Calculated properties

r2SCAN meta-GGA gives a vacancy on the O sublattice adjacent to a vacancy on the O sublattice in rhombohedral lanthanum aluminium oxide (defect charge of 0) (remark: such values missed their lab check) an initial-state O 1s binding-energy shift from the perfect crystal (one atom 2.3 Å from the defect's centre) of 0.17 eV, an initial-state O 1s binding-energy shift from the perfect crystal (one atom 2.8 Å from the defect's centre) of 0.10 eV, an initial-state O 1s binding-energy shift from the perfect crystal (mean over 2 atoms 3.0 Å from the defect's centre) of 0.14 eV, an initial-state O 1s binding-energy shift from the perfect crystal (one atom 3.1 Å from the defect's centre) of 0.17 eV, an initial-state O 1s binding-energy shift from the perfect crystal (one atom 3.6 Å from the defect's centre) of 0.18 eV and an initial-state O 1s binding-energy shift from the perfect crystal (one atom 3.7 Å from the defect's centre) of 0.17 eV.